Relaxed structures from a DFT study of a recoiling Hf atom in HfO2; monoclinic baddeleyite structure, axes a < b < c, β = 99°, bonded to 7 O, 192-atom cell at 0 K, 22° from pointing at a bonded neighbour, on a line that passes 0.8 Å from the O atom 4.9 Å ahead

They can include metastable forms, forms that only their symmetry keeps from distorting, and reference structures, such as a clean host or a free molecule. Many lattices were held, and may come from another functional. Learned potentials proposed many of the starting structures, and made any amorphous part.

A supercell after a recoil (64 Hf and 128 O atoms), relaxed in r2SCAN:
192
Lattice="8.4685 0 10.3744 6.806 -5.1587 -10.4056 10.183 10.3175 -0.0208" pbc="T T T"
O 14.381 3.491 -8.757
O 9.248 -1.679 -8.566
O 11.082 1.347 -8.023
O 6.34 -3.793 -7.88
O 11.631 -1.11 -7.779
O 16.615 3.983 -7.792
O 13.375 1.846 -7.102
Hf 10.222 -2.152 -6.777
Hf 15.075 2.874 -6.841
Hf 12.275 0.358 -6.363
Hf 17.17 5.348 -6.298
O 19.039 4.56 -6.233
O 8.806 -0.906 -6.058
O 13.962 -0.773 -6.116
O 13.959 4.415 -6.122
O 10.661 -3.664 -5.419
O 10.668 1.43 -5.42
O 15.737 1.44 -5.414
O 15.717 6.587 -5.376
O 6.029 -1.183 -5.179
O 11.207 -1.179 -5.186
O 11.169 3.94 -5.202
O 16.234 3.934 -5.185
O 18.141 6.32 -4.722
O 7.886 0.977 -4.508
O 12.987 0.981 -4.488
O 12.969 6.169 -4.503
Hf 19.759 5.094 -4.269
Hf 9.567 -0.113 -4.217
Hf 14.697 -0.128 -4.23
Hf 14.631 5.084 -4.197
Hf 6.674 -2.679 -3.785
Hf 11.801 -2.688 -3.766
Hf 16.868 2.449 -3.773
Hf 11.788 2.481 -3.79
O 18.555 3.617 -3.568
O 8.37 -1.563 -3.467
O 13.5 -1.609 -3.513
O 8.42 3.546 -3.519
O 13.498 3.554 -3.518
O 3.213 -1.42 -3.16
O 10.222 -3.809 -2.842
O 5.143 1.342 -2.771
O 10.221 1.361 -2.832
O 15.3 1.359 -2.814
O 15.29 6.536 -2.79
O 10.264 6.558 -2.847
O 10.701 -1.149 -2.612
O 15.816 -1.143 -2.615
O 10.722 4.035 -2.601
O 15.805 4.019 -2.597
O 20.886 4.003 -2.626
O 5.641 -1.179 -2.541
O 17.666 6.891 -2
O 12.499 -3.31 -1.863
O 7.447 1.809 -1.888
O 17.627 1.802 -1.923
O 12.501 1.871 -1.889
O 12.541 6.974 -1.867
Hf 19.329 2.897 -1.655
Hf 9.146 -2.265 -1.634
Hf 14.209 -2.216 -1.62
Hf 9.15 2.906 -1.63
Hf 14.234 2.905 -1.608
Hf 14.226 8.079 -1.521
Hf 6.283 0.314 -1.153
Hf 11.346 0.34 -1.21
Hf 16.413 0.326 -1.193
Hf 21.556 5.439 -1.231
Hf 11.368 5.489 -1.193
Hf 16.445 5.477 -1.189
O 13.074 -0.675 -0.951
O 23.308 4.422 -0.959
O 7.958 -0.82 -0.874
O 18.104 -0.834 -0.875
O 7.983 4.414 -0.925
O 13.096 4.435 -0.917
O 18.14 4.365 -0.923
O 2.831 -0.775 -0.744
O 19.998 6.573 -0.27
O 14.868 -3.715 -0.222
O 4.708 1.421 -0.183
O 9.754 1.43 -0.242
O 14.873 1.443 -0.207
O 19.939 1.403 -0.246
O 9.793 6.597 -0.226
O 14.905 6.581 -0.172
O 10.315 -1.233 -0.014
O 15.353 -1.181 -0.046
O 5.181 3.922 0.029
O 10.285 3.942 -0.001
O 15.388 3.94 0.008
O 20.459 3.896 -0.047
O 10.293 9.1 0.033
O 5.19 -1.212 0.061
O 7.031 0.955 0.718
O 12.024 0.985 0.683
O 17.197 0.958 0.685
O 22.221 5.941 0.684
O 6.972 6.085 0.726
O 12.081 6.106 0.741
O 17.239 6.174 0.663
O 1.909 1.042 0.807
Hf 24.008 5.032 0.946
Hf 3.606 -0.086 1.039
Hf 8.768 -0.129 0.991
Hf 18.887 -0.122 0.953
Hf 8.718 5.045 0.975
Hf 18.913 5.041 0.95
Hf 13.821 5.051 0.991
Hf 13.661 -0.103 1.093
Hf 10.986 -2.748 1.333
Hf 15.948 -2.562 1.277
O 12.906 -2.017 1.354
Hf 5.886 2.451 1.41
Hf 10.905 2.502 1.421
Hf 16.023 2.466 1.4
Hf 21.096 2.458 1.366
Hf 10.929 7.621 1.418
Hf 16.041 7.634 1.432
O 7.561 -1.59 1.719
O 7.584 3.515 1.67
O 12.672 3.519 1.655
O 17.742 3.558 1.679
O 12.64 8.693 1.702
O 19.562 6.494 2.339
O 9.388 1.321 2.368
O 4.257 1.405 2.431
O 14.514 1.416 2.385
O 9.357 6.503 2.384
O 14.441 6.546 2.402
O 9.922 -1.218 2.581
O 15.065 -1.157 2.593
O 9.851 4.033 2.599
O 14.967 4.042 2.601
O 20.067 3.999 2.569
O 14.945 9.198 2.618
O 12.626 -0.247 2.95
O 21.918 6.909 3.169
O 6.581 1.834 3.32
O 16.814 1.774 3.287
O 16.775 6.975 3.297
O 11.572 2.017 3.366
O 11.627 7.054 3.351
Hf 13.287 -2.135 3.528
Hf 8.357 2.844 3.593
Hf 13.378 2.9 3.573
Hf 18.484 2.902 3.555
Hf 13.378 8.074 3.573
Hf 18.506 8.073 3.564
Hf 10.84 0.171 3.928
Hf 5.432 0.321 4.034
Hf 15.576 0.324 3.995
Hf 10.508 5.481 4.013
Hf 15.595 5.486 4.015
Hf 20.695 5.488 3.956
O 12.272 4.495 4.245
O 7.095 -0.77 4.291
O 17.313 4.399 4.272
O 11.924 -1.377 4.853
O 19.143 6.584 4.927
O 8.943 1.431 5.006
O 14.028 1.433 4.981
O 14.04 6.623 4.987
O 9.372 -1.217 5.205
O 9.472 3.939 5.202
O 14.527 3.94 5.209
O 14.472 9.127 5.202
O 11.339 0.979 5.817
O 6.132 0.958 5.931
O 11.239 6.131 5.914
O 16.335 6.119 5.909
Hf 18.071 5.068 6.147
Hf 7.893 -0.087 6.166
Hf 12.959 5.051 6.169
Hf 12.957 -0.18 6.255
Hf 10.092 2.421 6.57
Hf 15.167 2.463 6.597
Hf 15.172 7.638 6.601
Hf 20.331 7.71 6.574
O 11.795 3.544 6.875
O 16.878 8.708 6.858
O 8.51 1.377 7.594
O 13.592 6.516 7.57
O 14.093 4.005 7.806
O 19.18 9.204 7.8
O 10.847 1.758 8.467
O 15.894 6.998 8.502
Hf 17.639 8.053 8.73
Hf 12.527 2.882 8.765
Hf 9.639 0.325 9.233
Hf 14.734 5.473 9.194
